First-principles data

When a Mg atom (in C5H5Mg; bonded to 5 C, and to Si of the surface) of the adsorbed product of the step Si-H* + MgCp2 → Si-Mg(C5H5)* + CpH on Si₀.₅Ge₀.₅(100)-(2×1):H with one H per dimer atom (surface concentration Γ = 0.82 nm⁻²) is calculated with PBEsol ΔSCF on r²SCAN+rVV10 geometries (remark: its lab check passed, but had no case like this; one random arrangement of the alloy; its calibration, in a metal, may not carry over; the product may have lower forms), the Mg 2p3/2 binding energy (referenced to the vacuum level of the adsorbate-free surface, calibrated to one measured line) is 55.13 eV.